{"compound": "ordered In0.25Ga0.25Al0.5N", "space_group": "P3m1, no. 156", "method": "MACE-MPA-0 (machine-learned potential)", "atomic volume [A^3/atom]": 12.1}